| Formula | Case | Method | Remark | Valence band maximum below the vacuum level [eV] |
|---|---|---|---|---|
| GeSb₂Te₄ | 2D slab | PBEsol | doubtful | 4.56 |
| GeS | 2D slab | PBEsol | - | 4.58 |
| CdNi₂Br₆ | 2D slab, in-plane uniaxial ε = -1%, ⊥ shortest lattice translation | PBEsol | - | 6.03 |
| WCrO₆ | 2D slab | HSE06 | doubtful | 10.17 |
| In₂TeSe | 2D slab, under an in-plane biaxial strain of +1% | HSE06 | - | 5.60 |
| SiSe₂ | 2D slab | r2SCAN | - | 5.98 |
| HfSSe | 2D slab | PW91 | doubtful | 5.98 |
| La₂GeBr₂ | 2D slab, under an in-plane biaxial strain of +2.4% | TPSS | - | 4.71 |
| HfZrO4 | sheet, +2% uniaxial strain in its plane, at right angles to a shortest lattice vector | PBE | - | 7.74 |
| SnBiSbSe₄ | 2D slab | r2SCAN | doubtful | 5.66 |
| Mg₃SnO₄ | 2D slab | SCAN | doubtful | 5.43 |
| ReNbS₂Te₂ | 2D slab, under an in-plane biaxial strain of +2.4% | r2SCAN | doubtful | 4.40 |
| GeBi2Te4 | sheet | SCAN | doubtful | 4.81 |
| HfZrSe₄ | 2D slab | rVV10 | - | 5.46 |
| GeTe | 2D slab | HSE06 | - | 4.41 |
| PtSSe | 2D slab | revTPSS | doubtful | 5.70 |
| Ti2S3Se | sheet, +2% uniaxial strain along a shortest lattice vector, other dimensions held | PBE | - | 6.54 |
| Bi₃SbTe₆ | 2D slab | PBE | - | 5.18 |
| Sn₃S₂Se₄ | 2D slab | PBEsol | doubtful | 5.96 |
| SnO | sheet, +0.5% uniaxial strain along a shortest lattice vector | r2SCAN | - | 5.78 |
| WMoS₄ | 2D slab | PBE | - | 5.81 |
| Bi₂S₃ | 2D slab | PBE | - | 6.47 |
| PbO | sheet, on the lattice of SnO | LDA | - | 5.21 |
| WMoO₆ | 2D slab, under an in-plane biaxial strain of +4.5% | PBE | doubtful | 9.02 |